compound; case; method; remark; result
amorphous phase of In-Ga-Zn-O with 1:4:1 cation stoichiometry; "O atom (neighbours Ga at 1.82 Å (which has 4 O), Ga at 1.87 Å (5 O), Ga at 2.03 Å (5 O); 2.81 Å from the defect) at an O vacancy (charge 0; the missing O was bonded to 1 In and 2 Ga; nearest metals Ga at 1.8 Å, In at 1.8 Å, Ga at 2.6 Å, Ga at 3.3 Å and Ga at 3.3 Å), 1 eV smearing, energy calibration from the experimental ZnO peak position"; r²SCAN with a full core hole; "such values missed their lab check; a learned potential made the glass"; "X-ray absorption onset E_onset at the O K edge (0.25 Mb criterion) 532.52 eV; centroid energy of the O K-edge absorption spectrum between 528 and 548 eV 538.82 eV; position of the 1st of 3 absorption peaks at the O K edge 535.4 eV; photon energy of O K-edge absorption peak 2 of 3 538.2 eV; oxygen K-edge NEXAFS peak position (3rd peak out of 3) 540.5 eV"
a-InGaZnO₄ model prepared by cooling at 3 K/ps; O atom (neighbours Ga at 1.89 Å (which has 5 O), Zn at 2.11 Å (5 O), In at 2.13 Å (6 O), In at 2.25 Å (6 O)), defect-free, melt-quenched sample 8, broadened by 1 eV, energy scale aligned to the experimental peak of ZnO; r²SCAN with a full core hole; "such values missed their lab check; a learned potential made the glass"; "X-ray absorption onset E_onset at the O K edge (0.25 Mb criterion) 532.39 eV; centroid energy of the O K-edge absorption spectrum between 528 and 548 eV 538.52 eV; position of the 1st of 2 absorption peaks at the O K edge 534.0 eV; photon energy of O K-edge absorption peak 2 of 2 537.8 eV"